First-principles data

r2SCAN+rVV10 predicts that the reaction SiH3(NiPr2) → SiH2(NiPr2)* + H* (SiH3(NiPr2) = (diisopropylamino)silane) at a full inhibitor layer of (dimethylamino)trimethylsilane (bound by SiMe3(NMe2) → SiC5H14N* + ½ H2; 2.0 per nm²), less one molecule per cell, on bare W(110) slab (1.48 nm² supercell) has a Bader net atomic charge of the reacting W at the saddle point of 0.14 e, a Bader net atomic charge of the reacting Si at the saddle point of 1.55 e and a Bader net atomic charge of the reacting H at the saddle point of -0.41 e. r2SCAN+rVV10 gives the etch step HCl(g) → Cl (on 1 W) + H (on 1 O) (HCl splitting its H-Cl bond, starting over W and O) on bare monoclinic WO3(001) (1.08 nm² cell) a QTAIM charge of the reacting W atom in the transition state of 3.13 e, a QTAIM charge of the reacting O atom in the transition state of -1.10 e, a QTAIM charge of the reacting Cl atom in the transition state of -0.50 e and a QTAIM charge of the reacting H atom in the transition state of 0.51 e.